compound, case, theory, remark, result
a-InGaZnO (In:Ga:Zn = 1:2:1), "O atom (bonded to 1 In and 2 Ga; 2.43 Å from the defect) at interstitial H (charge -1; as H on metal; nearest metals Zn at 1.5 Å, Ga at 2.1 Å, In at 3.3 Å, Zn at 3.4 Å and Ga at 3.5 Å)", r2SCAN, such values missed their lab check; a learned potential made the glass; usually not the lowest form at this charge; includes a lasting rearrangement of the glass, C_Q (e²qQ/h) of ¹⁷O 5.68 MHz; asymmetry ηQ of the quadrupole coupling tensor 0.19
amorphous In-Ga-Zn oxide (In:Ga:Zn = 1:1:4), "O atom (bonded to 3 Zn; 2.98 Å from the defect) at an O vacancy holding one H (charge -1; as H on metal; the missing O was bonded to 4 Zn; nearest metals Zn at 1.1 Å, Zn at 1.6 Å, Zn at 2.2 Å, Zn at 3.2 Å and Zn at 3.3 Å)", LAK on r2SCAN geometries, "such values missed their lab check; a learned potential made the glass; metals trap two of the electrons, and in HSE06 such forms are almost never as stable as charge +1; includes a lasting rearrangement of the glass", C_Q (e²qQ/h) of ¹⁷O 4.03 MHz
amorphous InGaZnO4 quenched at 270 K/ps, "O atom (of a hydroxyl; neighbours Ga at 1.87 Å (which has 4 O), In at 2.14 Å (6 O); H at 1.022 Å; 1.02 Å from the defect) at interstitial H (charge +1; as a hydroxyl; nearest metals Ga at 2.3 Å, Zn at 2.5 Å, Zn at 2.7 Å, In at 2.8 Å and In at 3.5 Å)", r2SCAN, such values missed their lab check; a learned potential made the glass; includes a lasting rearrangement of the glass, C_Q (e²qQ/h) of ¹⁷O 6.40 MHz; asymmetry ηQ of the quadrupole coupling tensor 0.23
a-InGaZnO (In:Ga:Zn = 4:2:3), "O atom (bonded to 1 In, 1 Ga and 2 Zn; 3.69 Å from the defect) at an O vacancy (charge 0; the missing O was bonded to 3 In and 1 Zn; nearest metals In at 1.9 Å, In at 2.2 Å, Zn at 2.3 Å, In at 2.3 Å and Zn at 3.2 Å)", LAK on r2SCAN geometries, such values missed their lab check; a learned potential made the glass; it may ionize in a larger cell, C_Q (e²qQ/h) of ¹⁷O -2.11 MHz
a-InGaZnO (In:Ga:Zn = 3:1:2), "O atom (bonded to 2 In and 1 Zn at 1.94 to 2.18 Å), pristine structure from quench run 4", r2SCAN with semicore states, such values missed their lab check; a learned potential made the glass, C_Q (e²qQ/h) of ¹⁷O 2.39 MHz
a-InGaZnO (In:Ga:Zn = 1:4:1), "O atom (bonded to 1 In, 1 Ga and 2 Zn at 1.84 to 2.14 Å), pristine structure from quench run 2", r2SCAN, such values missed their lab check; a learned potential made the glass, C_Q (e²qQ/h) of ¹⁷O 3.13 MHz; asymmetry ηQ of the quadrupole coupling tensor 0.72
amorphous In2O3, "O atom (bonded to 3 In; 2.04 Å from the defect) at interstitial H (charge -1; as a hydroxyl; nearest metals In at 2.7 Å, In at 2.7 Å, In at 2.8 Å, In at 3.0 Å and In at 3.1 Å)", LAK on r2SCAN geometries, "such values missed their lab check; a learned potential made the glass; it may ionize in a larger cell; metals trap two of the electrons, and in HSE06 such forms are almost never as stable as charge +1", C_Q (e²qQ/h) of ¹⁷O 3.53 MHz
amorphous Ga2O3, "O atom (bonded to 3 Ga; 3.40 Å from the defect) at interstitial H (charge +1; as a hydroxyl; nearest metals Ga at 2.3 Å, Ga at 2.4 Å, Ga at 2.5 Å, Ga at 2.7 Å and Ga at 3.1 Å)", r2SCAN, such values missed their lab check; a learned potential made the glass, C_Q (e²qQ/h) of ¹⁷O 7.10 MHz; asymmetry ηQ of the quadrupole coupling tensor 0.48
amorphous In-Ga oxide (In:Ga = 1:1), "O atom (bonded to 2 In and 2 Ga; 3.43 Å from the defect) at an O vacancy holding one H (charge -1; as H on metal; the missing O was bonded to 3 In and 1 Ga; nearest metals In at 2.0 Å, Ga at 2.1 Å, In at 2.2 Å, In at 2.4 Å and Ga at 3.2 Å)", HSE06 on r2SCAN geometries, "such values missed their lab check; a learned potential made the glass; it may ionize in a larger cell; metals trap two of the electrons, and in HSE06 such forms are almost never as stable as charge +1", C_Q (e²qQ/h) of ¹⁷O 3.04 MHz
a-InGaZnO (In:Ga:Zn = 10:1:1), "O atom (bonded to 4 In; 2.60 Å from the defect) at interstitial H (charge -1; as H on metal; nearest metals In at 1.8 Å, In at 1.8 Å, In at 3.2 Å, In at 3.3 Å and In at 3.5 Å)", LAK on r2SCAN geometries, such values missed their lab check; a learned potential made the glass; usually not the lowest form at this charge; includes a lasting rearrangement of the glass, C_Q (e²qQ/h) of ¹⁷O 2.50 MHz
a-InGaZnO (In:Ga:Zn = 2:3:1), "O atom (bonded to 1 In and 2 Ga; 3.84 Å from the defect) at interstitial H (charge -1; as a hydroxyl; nearest metals Zn at 2.4 Å, In at 2.5 Å, In at 2.5 Å, In at 2.6 Å and In at 2.9 Å)", HSE06 on r2SCAN geometries, "such values missed their lab check; a learned potential made the glass; metals trap two of the electrons, and in HSE06 such forms are almost never as stable as charge +1; includes a lasting rearrangement of the glass; the sign means little, as η is near 1", C_Q (e²qQ/h) of ¹⁷O 5.79 MHz
amorphous indium zinc oxide with an atomic In:Zn ratio of 5:1, "O atom (bonded to 3 In and 1 Zn; to 2 In and 1 Zn without the defect; 3.51 Å from the defect) at interstitial H (charge -1; as H on metal; nearest metals In at 1.9 Å, In at 2.3 Å, Zn at 2.6 Å, Zn at 2.9 Å and In at 3.2 Å)", HSE06 on r2SCAN geometries, such values missed their lab check; a learned potential made the glass; usually not the lowest form at this charge, C_Q (e²qQ/h) of ¹⁷O -1.88 MHz
amorphous indium zinc oxide with an atomic In:Zn ratio of 1:3, "O atom (bonded to 4 Zn at 1.95 to 1.97 Å), pristine structure from quench run 2", r2SCAN with semicore states, such values missed their lab check; a learned potential made the glass, C_Q (e²qQ/h) of ¹⁷O 3.50 MHz
amorphous In-Ga-Zn oxide (In:Ga:Zn = 5:1:3), "O atom (bonded to 1 In and 3 Zn; 3.24 Å from the defect) at an O vacancy holding one H (charge +1; as H on metal; the missing O was bonded to 1 Ga and 2 Zn; nearest metals Ga at 1.8 Å, Zn at 2.0 Å, Zn at 2.3 Å, Zn at 2.9 Å and Zn at 3.2 Å)", LAK on r2SCAN geometries, "such values missed their lab check; a learned potential made the glass; the sign means little, as η is near 1", C_Q (e²qQ/h) of ¹⁷O -4.10 MHz
a-InGaZnO (In:Ga:Zn = 1:1:2), "O atom (bonded to 1 In and 3 Zn; 3.15 Å from the defect) at an O vacancy (charge 0; the missing O was bonded to 1 Ga and 3 Zn; nearest metals Ga at 1.4 Å, Zn at 1.7 Å, Zn at 2.0 Å, Zn at 2.2 Å and In at 2.9 Å)", r2SCAN, such values missed their lab check; a learned potential made the glass, C_Q (e²qQ/h) of ¹⁷O 2.08 MHz; asymmetry ηQ of the quadrupole coupling tensor 0.86
amorphous indium zinc oxide with an atomic In:Zn ratio of 2:1, "O atom (bonded to 3 In and 1 Zn; 3.40 Å from the defect) at an O vacancy (charge +2; the missing O was bonded to 4 In; nearest metals In at 2.0 Å, In at 2.1 Å, In at 2.3 Å, In at 2.6 Å and In at 3.4 Å)", LAK on r2SCAN geometries, such values missed their lab check; a learned potential made the glass, C_Q (e²qQ/h) of ¹⁷O 3.13 MHz
a-InGaZnO (In:Ga:Zn = 5:1:6), "O atom (bonded to 1 In, 1 Ga and 2 Zn at 1.83 to 2.34 Å), pristine structure from quench run 2", LAK on r2SCAN geometries, such values missed their lab check; a learned potential made the glass, C_Q (e²qQ/h) of ¹⁷O -1.78 MHz
amorphous indium gallium oxide with an atomic In:Ga ratio of 2:1, "O atom (bonded to 5 In at 2.23 to 2.39 Å), pristine structure from quench run 2", LAK on r2SCAN geometries, such values missed their lab check; a learned potential made the glass, C_Q (e²qQ/h) of ¹⁷O -2.14 MHz
amorphous indium gallium oxide with an atomic In:Ga ratio of 3:1, "O atom (bonded to 4 In; 2.88 Å from the defect) at an O vacancy holding two H (charge +2; as one H on metal and a hydroxyl; the missing O was bonded to 1 In and 2 Ga; nearest metals In at 1.8 Å, Ga at 1.8 Å, Ga at 2.7 Å, Ga at 2.9 Å and Ga at 3.5 Å)", r2SCAN, such values missed their lab check; a learned potential made the glass, C_Q (e²qQ/h) of ¹⁷O 2.48 MHz; asymmetry ηQ of the quadrupole coupling tensor 0.62
amorphous indium gallium oxide with an atomic In:Ga ratio of 1:5, "O atom (neighbours Ga at 1.85 Å (which has 4 O), Ga at 1.94 Å (6 O), Ga at 1.96 Å (5 O); 3.19 Å from the defect) at an O vacancy holding one H (charge +1; as H on metal; the missing O was bonded to 1 In and 3 Ga; nearest metals Ga at 2.0 Å, In at 2.3 Å, Ga at 2.4 Å, Ga at 2.9 Å and In at 3.6 Å)", r2SCAN, "such values missed their lab check; a learned potential made the glass; the sign means little, as η is near 1", C_Q (e²qQ/h) of ¹⁷O 4.33 MHz; asymmetry ηQ of the quadrupole coupling tensor 0.94
a-InGaZnO (In:Ga:Zn = 1:3:2), "O atom (bonded to 1 In and 3 Zn; 2.62 Å from the defect) at an O vacancy holding two H (charge +2; as one H on metal and a hydroxyl; the missing O was bonded to 1 Ga and 3 Zn; nearest metals Ga at 1.7 Å, Zn at 2.1 Å, Zn at 2.2 Å, Zn at 2.7 Å and Ga at 3.0 Å)", r2SCAN, such values missed their lab check; a learned potential made the glass; includes a lasting rearrangement of the glass, C_Q (e²qQ/h) of ¹⁷O -2.34 MHz; asymmetry ηQ of the quadrupole coupling tensor 0.89
a-InGaZnO (In:Ga:Zn = 3:1:1), "O atom (bonded to 3 In and 1 Zn at 1.95 to 2.45 Å), pristine structure from quench run 2", HSE06 on r2SCAN geometries, such values missed their lab check; a learned potential made the glass, C_Q (e²qQ/h) of ¹⁷O 1.73 MHz
amorphous Ga-Zn oxide (Ga:Zn = 1:5), "O atom (bonded to 2 Ga and 1 Zn at 1.83 to 1.97 Å), defect-free, quenched sample 2", r2SCAN, such values missed their lab check; a learned potential made the glass, C_Q (e²qQ/h) of ¹⁷O 5.32 MHz; asymmetry ηQ of the quadrupole coupling tensor 0.73
a-InGaZnO (In:Ga:Zn = 2:1:1), "O atom (bonded to 2 In and 2 Ga; 3.49 Å from the defect) at interstitial H (charge +1; as a hydroxyl; nearest metals In at 2.7 Å, In at 2.7 Å, In at 2.8 Å, In at 3.2 Å and Ga at 3.4 Å)", r2SCAN, such values missed their lab check; a learned potential made the glass, C_Q (e²qQ/h) of ¹⁷O 3.28 MHz; asymmetry ηQ of the quadrupole coupling tensor 0.52